Calculations on an O vacancy near the nitrided SiO2/4H-SiC interface (polar faces) (1.5 Å into the amorphous SiO2 from interface 2, the C face, (000-1), of 4H-SiC against nitrided SiO2, at a site bonded to 2 Si) with HISS (remark: one site in one model; the same calculation in HSE06 missed its lab check) yield a transition level above valence band of 4H-SiC (+2/0) of 0.88 eV.